## In4Ga2N5As (P1), neutral Ga-on-In antisite (site 1 of 4), 24-atom cell
DFT (r2SCAN) results
average outward movement of the atoms coordinating the defect site: -0.136 angstrom
maximum atomic displacement in the host lattice: 0.148 angstrom

## CoRuMo2Ta4 (R-3m, rhombohedral), neutral antisite molybdenum on the tantalum sublattice (MoTa) (next to 3 Co, 4 Mo and 1 Ru), periodic cell with 32 atoms
DFT (r2SCAN) results
average outward movement of the atoms coordinating the defect site: -0.017 angstrom
maximum atomic displacement in the host lattice: 0.040 angstrom

## Sn2Si6C7Ge (Cm, monoclinic), neutral antisite germanium on the tin sublattice (GeSn) (site 1 of 2), periodic cell with 32 atoms
DFT (r2SCAN) results
average outward movement of the atoms coordinating the defect site: -0.126 angstrom
maximum atomic displacement in the host lattice: 0.163 angstrom

## Al8NiSc2 (P4/mmm, tetragonal), neutral antisite nickel on the scandium sublattice (NiSc), periodic cell with 44 atoms
DFT (r2SCAN) results
average outward movement of the atoms coordinating the defect site: -0.053 angstrom
maximum atomic displacement in the host lattice: 0.104 angstrom

## GaNi14Cr (P4/mmm, tetragonal), neutral antisite gallium on the nickel sublattice (GaNi) (site 3 of 5), periodic cell with 32 atoms
DFT (r2SCAN) results
average outward movement of the atoms coordinating the defect site: 0.030 angstrom
maximum atomic displacement in the host lattice: 0.034 angstrom

## CuAu2Ta (P4/mmm, tetragonal), neutral antisite gold on the tantalum sublattice (AuTa), periodic cell with 32 atoms
DFT (r2SCAN) results
average outward movement of the atoms coordinating the defect site: 0.021 angstrom
maximum atomic displacement in the host lattice: 0.038 angstrom

## VMoS3Se (Pmm2, orthorhombic), neutral antisite sulfur on the selenium sublattice (S_Se), periodic cell with 24 atoms
r2SCAN+D3(BJ) results
average outward movement of the atoms coordinating the defect site: -0.073 angstrom
maximum atomic displacement in the host lattice: 0.080 angstrom

## NiCa6As2 (P-62m, hexagonal), neutral antisite nickel on the arsenic sublattice (NiAs), periodic cell with 27 atoms
DFT (r2SCAN) results
average outward movement of the atoms coordinating the defect site: -0.012 angstrom
maximum atomic displacement in the host lattice: 0.039 angstrom

## Cu5NiPt2 (Pbam, orthorhombic), neutral antisite copper on the platinum sublattice (CuPt), periodic cell with 32 atoms
DFT (r2SCAN) results
average outward movement of the atoms coordinating the defect site: -0.036 angstrom
maximum atomic displacement in the host lattice: 0.051 angstrom

## Zr2O (P-31m, trigonal), neutral vacant oxygen site (VO) (site 2 of 2), periodic cell with 27 atoms
DFT (r2SCAN) results
average outward movement of the atoms coordinating the defect site: 0.024 angstrom
maximum atomic displacement in the host lattice: 0.036 angstrom

## Zr2MgN (R3m, rhombohedral), neutral vacant nitrogen site (VN), periodic cell with 28 atoms
DFT (r2SCAN) results
average outward movement of the atoms coordinating the defect site: 0.031 angstrom
maximum atomic displacement in the host lattice: 0.043 angstrom

## TiZnO3 (P-1, triclinic), neutral vacant oxygen site (VO) (4-fold site), periodic cell with 30 atoms
hybrid DFT (HSE06) results
average outward movement of the atoms coordinating the defect site: -0.139 angstrom
maximum atomic displacement in the host lattice: 0.695 angstrom

## Mo8V (I4/mmm, tetragonal), neutral antisite vanadium on the molybdenum sublattice (next to 8 Mo), periodic cell with 27 atoms
DFT (r2SCAN) results
average outward movement of the atoms coordinating the defect site: -0.009 angstrom
maximum atomic displacement in the host lattice: 0.015 angstrom

## HfPtSe2Te2 (P-3m1), neutral Se-on-Hf antisite, 24-atom cell
r2SCAN+rVV10 results
average outward movement of the atoms coordinating the defect site: -0.011 angstrom
maximum atomic displacement in the host lattice: 0.017 angstrom

## Hf4IrZn3 (Pmmm), neutral Hf vacancy (next to 6 Hf, 2 Ir and 6 Zn), 32-atom cell
DFT (r2SCAN) results
average outward movement of the atoms coordinating the defect site: -0.115 angstrom
maximum atomic displacement in the host lattice: 0.494 angstrom

## Al9NbTi2 (Immm, orthorhombic), neutral vacant aluminum site (VAl) (site 3 of 4), periodic cell with 36 atoms
DFT (r2SCAN) results
average outward movement of the atoms coordinating the defect site: -0.029 angstrom
maximum atomic displacement in the host lattice: 0.084 angstrom

## Rh5Ba2Ge4 (Fmmm, orthorhombic), neutral antisite rhodium on the germanium sublattice (RhGe), periodic cell with 33 atoms
DFT (r2SCAN) results
average outward movement of the atoms coordinating the defect site: 0.006 angstrom
maximum atomic displacement in the host lattice: 0.389 angstrom

## FeCoNi2 (P-3m1), neutral Fe-on-Co antisite, 36-atom cell
DFT (r2SCAN) results
average outward movement of the atoms coordinating the defect site: 0.019 angstrom
maximum atomic displacement in the host lattice: 0.033 angstrom

## Mo2W2GeSi7 (P4mm, tetragonal), neutral vacant molybdenum site (VMo) (next to 10 Si), periodic cell with 48 atoms
DFT (r2SCAN) results
average outward movement of the atoms coordinating the defect site: -0.033 angstrom
maximum atomic displacement in the host lattice: 0.041 angstrom

## ZrHf5N5 (C2/m, monoclinic), neutral vacant nitrogen site (VN) (site 1 of 3), periodic cell with 33 atoms
DFT (r2SCAN) results
average outward movement of the atoms coordinating the defect site: 0.029 angstrom
maximum atomic displacement in the host lattice: 0.053 angstrom

## Mo6SnSe8 (R-3), neutral Mo vacancy, 30-atom cell
DFT (r2SCAN) results
average outward movement of the atoms coordinating the defect site: -0.045 angstrom
maximum atomic displacement in the host lattice: 0.618 angstrom

## RhCo6Ni2Al3 (Fmmm), neutral Al vacancy (next to 8 Co, 3 Ni and 1 Rh), 36-atom cell
DFT (r2SCAN) results
average outward movement of the atoms coordinating the defect site: -0.062 angstrom

## Mn2PtNi5 (Pbam), neutral Mn vacancy, 32-atom cell
DFT (PBEsol) results
average outward movement of the atoms coordinating the defect site: -0.031 angstrom
maximum atomic displacement in the host lattice: 0.097 angstrom

## BiLa4Te7 (P-4m2, tetragonal), neutral vacant tellurium site (VTe) (site 4 of 5), periodic cell with 24 atoms
DFT (r2SCAN) results
average outward movement of the atoms coordinating the defect site: 0.042 angstrom
maximum atomic displacement in the host lattice: 0.121 angstrom

## In4P2AsSb (P-4m2, tetragonal), neutral antisite phosphorus on the antimony sublattice (PSb), periodic cell with 32 atoms
hybrid DFT (HSE06) results
average outward movement of the atoms coordinating the defect site: -0.182 angstrom
maximum atomic displacement in the host lattice: 0.183 angstrom

## Zr2FePt9 (P4/mmm), neutral Fe-on-Pt antisite (site 1 of 4), 24-atom cell
DFT (PBEsol) results
remark: not the ground state
average outward movement of the atoms coordinating the defect site: -0.027 angstrom
maximum atomic displacement in the host lattice: 0.049 angstrom

## Cu6AgNi (Pm, monoclinic), neutral vacant copper site (VCu) (next to 4 Ag, 6 Cu and 2 Ni), periodic cell with 32 atoms
DFT (r2SCAN) results
average outward movement of the atoms coordinating the defect site: -0.012 angstrom
maximum atomic displacement in the host lattice: 0.144 angstrom

## MoPd4 (I4/m), neutral Mo vacancy, 30-atom cell
DFT (r2SCAN) results
average outward movement of the atoms coordinating the defect site: 0.010 angstrom
maximum atomic displacement in the host lattice: 0.036 angstrom

## rhombohedral double perovskite TaBiBa2O6, neutral antisite bismuth on the tantalum sublattice (BiTa), periodic cell with 40 atoms
DFT (r2SCAN) results
average outward movement of the atoms coordinating the defect site: 0.118 angstrom
maximum atomic displacement in the host lattice: 0.134 angstrom

## Ta5Cr (Cmmm), neutral Cr vacancy, 24-atom cell
DFT (r2SCAN) results
average outward movement of the atoms coordinating the defect site: -0.075 angstrom
maximum atomic displacement in the host lattice: 0.116 angstrom

## CrZnScO4 (Imma, orthorhombic), neutral antisite zinc on the scandium sublattice (ZnSc), periodic cell with 28 atoms
DFT (r2SCAN) results
average outward movement of the atoms coordinating the defect site: 0.010 angstrom
maximum atomic displacement in the host lattice: 0.051 angstrom

## ZrAgYS4 (Imma, orthorhombic), neutral vacant yttrium site (VY), periodic cell with 28 atoms
DFT (r2SCAN) results
average outward movement of the atoms coordinating the defect site: 0.005 angstrom
maximum atomic displacement in the host lattice: 0.139 angstrom